Simulation summary

[DFT (r2SCAN)] ordered Hf0.5Ti0.5Ga2 (I-4m2, tetragonal): shear elastic modulus = 74 GPa, E = 183 GPa
[the study of a defect (r2SCAN, against HSE06's band edges)] TaCs3O4 (Pnma, orthorhombic), interstitial hydrogen atom: defect formation energy E_f (E_F at midgap, most favorable chemical potentials) = 0.36 eV
[DFT (r2SCAN)] GaNaTe2 (I-42d, tetragonal): volume per atom = 34 A^3/atom
[DFT (r2SCAN)] Fe2NiO4 (Imma, orthorhombic), (120) face: ionization potential (IP) = 5.1 eV
[hybrid DFT (HSE06)] BiMgSbO6 (P42nm): calculated band gap = 1.8 eV
[hybrid DFT (HSE06)] MgCuAgSiTe3Se (Pc, monoclinic): p-type Fermi surface complexity factor calculated with the HSE06 hybrid functional = 0.9, HSE06 hole effective mass along the lightest direction = 0.32 m_0, largest eigenvalue of the HSE06 hole effective mass tensor = 1.05 m_0, minimum same-k energy spacing between the topmost valence band and the next near the valence band maximum in HSE06 = 0.09 eV, assured hole Fermi surface complexity factor (HSE06) = 0.9, assured hole density-of-states effective mass (HSE06) = 0.50 m_0
[DFT (r2SCAN)] Ag2BaGeS4 (I-42m, tetragonal), (001) face (remark: may be polar): E_surf = 0.7 J/m²
[r2SCAN+rVV10] MgGeN2 (I-42d, tetragonal): volume per atom = 12 A^3/atom